## MoFe7 intermetallic (No. 187)
DFT (PBEsol) results
E_f: 0.01 eV atom⁻¹

## IrAlCoCu (P3m1)
DFT (LDA) results
E_f: -0.09 eV atom⁻¹

## HgSSe4Zn4 (No. 160)
PET-MAD-S 1.6 (machine-learned potential) results
E_f: -0.75 eV atom⁻¹

## GaIn3Se3Te (No. 160)
r²SCAN+D3(BJ) results
E_f: -0.57 eV atom⁻¹

## F3Li3MoO3 (No. 146)
DFT (PBEsol) results
E_f: -2.56 eV atom⁻¹

## Mn3Pt12Cu intermetallic (No. 123)
DFT (LDA) results
remark: doubtful: it includes the strain energy of another functional's geometry
E_f: -0.19 eV atom⁻¹

## CO2 (No. 136), initial symmetry P42/mnm
MACE-MPA-0 (machine-learned potential) results
remark: doubtful: it includes the strain energy of another functional's geometry
E_f: -1.47 eV atom⁻¹

## thallium copper oxide (TlCu7O4) (No. 12)
DFT (PBEsol) results
E_f: -0.40 eV atom⁻¹

## Hg3Se2Te2Zn (No. 160)
DFT (PBEsol) results
E_f: -0.22 eV atom⁻¹

## vanadium nitride (V3N) (No. 187)
DFT (PBEsol) results
E_f: -0.55 eV atom⁻¹

## TiPt intermetallic (No. 166)
hybrid DFT (HSE06) results
remark: doubtful: it includes the strain energy of another functional's geometry
E_f: -0.65 eV atom⁻¹

## BrRhS (No. 156)
RPA@r²SCAN results
E_f: -0.57 eV atom⁻¹

## scandium bismuth oxide (ScBiO3) (No. 12)
DFT (PBEsol) results
E_f: -2.45 eV atom⁻¹

## cobalt palladium sulfide (CoPdS3) (No. 161)
DFT (PBEsol) results
E_f: -0.37 eV atom⁻¹

## magnesium silver aluminum telluride (Mg2AgAlTe4) (No. 121)
BEEF-vdW results
E_f: -0.62 eV atom⁻¹

## zirconium titanium carbide (Zr2TiC2) (No. 127)
DFT (r2SCAN) results
E_f: -0.55 eV atom⁻¹

## Se2Te2TiZr (No. 12)
r²SCAN+D3(BJ) results
E_f: -1.17 eV atom⁻¹

## MgHfZn (P4/nmm)
hybrid DFT (HSE06) results
E_f: -0.10 eV atom⁻¹

## Sc6HfZr intermetallic (No. 25)
DFT (r2SCAN) results
E_f: 0.01 eV atom⁻¹

## AsGaIn3P3 (No. 8)
DFT (r2SCAN) results
E_f: -0.38 eV atom⁻¹

## AlAsIn2N2 (No. 156)
DFT (r2SCAN) results
E_f: -0.29 eV atom⁻¹

## cobalt copper oxide (CoCu2O3) (No. 65)
DFT (r2SCAN) results
remark: not the ground state; doubtful: it includes the strain energy of another functional's geometry
E_f: -0.58 eV atom⁻¹

## RuBi2 intermetallic (No. 58)
DFT (r2SCAN) results
E_f: 0.08 eV atom⁻¹

## CdMg4S4Te (No. 87)
DFT (LDA) results
remark: doubtful: it includes the strain energy of another functional's geometry
E_f: -1.25 eV atom⁻¹